Computed values

r2SCAN meta-GGA predicts that SrHgZnF6 (space group P-31c) has an electrons per atom (filled shells, Hg 5d) of 9.9, a band centre from the valence band top (filled shells, Hg 5d) of -3.63 eV, an electrons per atom (filled shells, Zn 3d) of 10, a band centre from the valence band top (filled shells, Zn 3d) of -2.62 eV, an electrons per atom (filled shells, F 2p) of 5.8 and a band centre from the valence band top (filled shells, F 2p) of -2.24 eV.
r2SCAN meta-GGA gives the Rh-Cu-Sn compound Rh2CuSn2 (space group Pmma) a shear modulus of 43.3 GPa, a Young's modulus of 119 GPa, a Poisson ratio of 0.37, a density of 9.82 g/cm³, a hydrostatic bulk modulus of 156 GPa and a universal anisotropy index of 6.0.
r2SCAN+rVV10 gives Cs5Nb2S4Br9 (space group Immm) a bulk modulus of 16 GPa.
r2SCAN+U predicts that the silver cadmium plutonium oxide AgCd2PuO6 (space group R3) has a nearest neighbours (Pu–O) of 2.02 Å, a nearest neighbours (Cd–O) of 2.22 Å and a nearest neighbours (Ag–O) of 2.30 Å.
r2SCAN meta-GGA predicts that the Ba-Mg-Zn-In compound BaMgZnIn2 (space group I-4m2) has a colour CIELAB (L*) of 80, a colour CIELAB (a*) of -2, a colour CIELAB (b*) of 4 and a colour CIELAB (C*) of 5.
r2SCAN meta-GGA gives the hafnium phosphide HfP2 (space group I4/mcm) a volume of 17 Å³/atom.
r2SCAN+U gives the cesium uranium fluoride Cs2UF6 (space group Immm) a hole mass (along a) of 7.1 m_e.
HSE06 hybrid DFT gives double perovskite Ba2InTaO6 a theoretical band gap of 5.9 eV.
r2SCAN meta-GGA predicts that monoclinic LaVO4 has a quadrupole coupling size (V) of 5.41 MHz and a highest NQR line (V) of 1.11 MHz.
r2SCAN meta-GGA gives C18H10N2O (space group P-1) a r2SCAN gap without the coupling of 1.99 eV.
r2SCAN+rVV10 predicts that C23H30O9 (space group P1) has an elastic constant (C44) of 5.7 GPa, an elastic constant (C55) of 5.9 GPa, an elastic constant (C66) of 3.5 GPa, an elastic constant (C14) of -1.4 GPa, an elastic constant (C15) of 1.6 GPa and an elastic constant (C16) of -3.5 GPa.
r2SCAN+rVV10 predicts that the lead platinum bromide PbPtBr6 (space group C2/c) has a mean electron mass of 1.40 m_e.
r2SCAN+U predicts that the cesium lithium tungsten fluoride Cs2LiWF6 (space group Pmmn) has a sizes of spin moments (with spin-orbit coupling, W) of 1.45 μB and a net spin moment (with spin-orbit coupling) of 2.96 μB per formula unit.
r2SCAN meta-GGA gives Hf2ZnGa (space group P4/mmm) a mean interband ε2 from 800 to 2500 nm of 33.
r2SCAN meta-GGA gives the barium palladium silicide BaPd4Si4 (space group I4/m) a volume of 18 Å³/atom.
r2SCAN+U predicts that the strontium chromium tin oxide Sr2CrSnO6 (space group P4/mmm) has a sizes of spin moments (with spin-orbit coupling, Cr) of 1.66 μB.